Simulation summary

Crystal & Symmetry & System & Theory & Remark & Result & experiment \\
\hline
Sc13NbGe7Se7 & R3 & - & HSE06 & - & theoretical E_gap 0.0 eV & - \\
Ti3NbGaGe7 & C2 & - & r2SCAN & - & theoretical E_gap 0.0 eV & - \\
ErCu4Au & F-43m & - & r2SCAN & 4f moments left out & total magnetic moment per atom 0.0 μ_B/atom & - \\
Ba3AcMnFeTi2O12 & I41/amd & - & HSE06 & - & theoretical E_gap 3.1 eV & - \\
Ni2VPb(001) slab & P4/nmm & slab: large & RPBE & - & ΔE_H (RPBE) -0.20 eV; DFT-RPBE OH adsorption energy 0.78 eV; relative adsorption energy E_ad(H) − E_ad(OH) at the RPBE level -0.98 eV & - \\
B33 nitinol & - & - & r2SCAN & - & r2SCAN full-QHA average linear CTE at room temperature 10.4 ppm/K; degree of cancellation of the positive thermal expansivity contribution by negative-γ phonon modes at room temperature (r2SCAN meta-GGA) 0.00 % & TiNi (austenite, Pm-3m): linear thermal expansion coefficient = 11 10⁻⁶/K \\
Na2Cu(SO4)2 & C2/m & - & r2SCAN+U+rVV10 & - & largest site-resolved magnetic moment 0.71 Bohr magnetons; μ_0M_s 0.00 T; magnetic energy difference ΔE = E_other − E_FM (lowest-energy other order) -12 meV per magnetic atom & - \\
CsHf16Si16Sb9Te7 & Cm & - & r2SCAN+rVV10 & - & bulk elastic modulus 42 GPa & - \\
LiAlN & P-3m1 & - & r2SCAN & - & rigidity modulus 82 GPa; Young's modulus (Y) 197 GPa & - \\
ZnBeSnGeN4 & Pc & - & r2SCAN & - & volume per atom 11 Å^3/atom & - \\
Ti4Al2ON & P-3m1 & (10-11) surface & r2SCAN & - & electron work function 4.0 eV & - \\
Sr4MgTe5 & I4 & - & r2SCAN & - & volumetric mass density 4.70 g cm⁻³; signed distance to the hull of all other phases (positive above) 57 meV/atom; energy of cohesion 3.81 eV/atom & - \\
Mg5Nb4O15 & P1 & - & HSE06 & - & theoretical E_gap 4.8 eV & - \\
NaBeP & P63/mmc & - & r2SCAN+rVV10 & - & rigidity modulus 45 GPa; Young's modulus (Y) 106 GPa & - \\
LuBiS3 & Pnma & - & r2SCAN+rVV10 & - & total magnetic moment per atom 0.0 μ_B/atom & - \\
Cs3ZnBr5(101) slab & I4/mcm & - & r2SCAN & - & surface formation energy 0.2 J m-2 & - \\
HgCdTa2O7 & Imma & neutral O vacancy (V_O), O-rich growth conditions & HSE06 & - & E_form 2.0 eV & - \\
Ti3C2O2 & R-3m & - & r2SCAN+rVV10 & - & total magnetic moment per atom 0.0 μ_B/atom & - \\
Ba2Cu2ThS5 & C2/m & - & r2SCAN & - & ion-clamped dielectric constant (r²SCAN) 6.28 & - \\
MgIn2N2 & R-3m & - & G0W0 with spin-orbit coupling & - & theoretical E_gap 1.0 eV & - \\
Ti2MoCu & P4/mmm & - & r2SCAN & - & bulk elastic modulus 152 GPa & - \\
Zr4As2O13 & C2 & (20-1) surface & r2SCAN & - & ionization potential (IP) 7.8 eV & - \\
LiSn2O3(OH)3 & Cm & - & the RPA on parting layers (on PBEsol's orbitals, with r2SCAN+rVV10's spacing and relaxation) & - & RPA exfoliation energy 60.4 meV Å⁻² & - \\
CaP2O6N2H6 & P-3 & - & r2SCAN+rVV10 & - & total magnetic moment per atom 0.0 μ_B/atom & - \\